DFT results

crystal	symmetry	system	functional	remark	result
dimolybdenum carbide	Pbcn, #60	Ag substitutional on C	r²SCAN	-	q<sub>Bader</sub>(Ag) -0.72 e; Ag site moment, m(Ag) 0 μB; trace of the relaxation volume tensor 16.4 Å^3; nearest Ag–Mo separation 2.39 Å; nearest Ag–C separation 2.80 Å
Ta<sub>5</sub>N<sub>6</sub>	P6<sub>3</sub>/mcm, #193	Ag substitutional on Ta, the lowest of the inequivalent sites	r²SCAN	-	q<sub>Bader</sub>(Ag) 0.61 e; Ag site moment, m(Ag) 0 μB; trace of the relaxation volume tensor 4.8 Å^3; nearest Ag–N separation 2.27 Å; nearest Ag–Ta separation 2.84 Å
Ag atom dissolved interstitially in amorphous Ru<sub>50</sub>Ti<sub>50</sub>	-	relaxed from the largest voids, mean over sites	r²SCAN	a learned potential made the glass	net atomic charge of Ag from Bader analysis, saddle point of the easiest hop -0.71 e; V<sub>B</sub>(Ag) at the TS of the lowest-E<sub>a</sub> hop 19.4 Å^3; magnetic moment of Ag at the saddle point of the jump with the lowest migration barrier 0 μB; distance from Ag to its nearest atom at the easiest hop's saddle 2.52 Å
interstitial Ag atom in amorphous SiOC with 9% C and no H	-	charge -1, mean over cells' lowest sites	r²SCAN	the glass is a bond-switching model	net atomic charge of Ag from Bader analysis 0.07 e; total magnetic moment 0.0 μB
tantalum nitride	P-62m, #189	Ag diffusing by the vacancy mechanism, on Ta's site, paired with a vacancy of Ta	r²SCAN	-	net atomic charge of Ag from Bader analysis, lowest-energy state 0.40 e; Ag magnetic moment in the lowest-energy configuration 0 μB; defect relaxation volume in the ground state -3.3 Å^3; shortest Ag-N distance in the lowest-energy state 2.35 Å; shortest Ag-Ta distance in the lowest-energy state 3.04 Å
titanium monosilicide	Pnma, #62	Ag<sub>i</sub> diffusion, axes b < c < a	r²SCAN	-	Bader atomic charge of silver in the transition-state configuration -0.96 e; μ(Ag) at the transition state 0 μB; transition-state relaxation volume 27.5 Å^3; closest Ag-Si contact in the saddle-point configuration 2.26 Å; closest Ag-Ti contact in the saddle-point configuration 2.27 Å
trinickel silicide	Pm-3m, #221	Ag diffusing by the vacancy mechanism, on Ni's site, paired with a vacancy of Ni	r²SCAN	-	net atomic charge of Ag from Bader analysis, lowest-energy state -0.23 e; Ag magnetic moment in the lowest-energy configuration 0 μB; defect relaxation volume in the ground state 3.9 Å^3; shortest Ag-Ni distance in the lowest-energy state 2.48 Å; shortest Ag-Si distance in the lowest-energy state 2.49 Å
interstitial Ag in amorphous SiBCN containing 8% H	-	charge -1, mean over cells' lowest sites	r²SCAN	the glass is a bond-switching model; the guest binds to a flaw of the glass in some cells	net atomic charge of Ag from Bader analysis 0.50 e; total magnetic moment 0.0 μB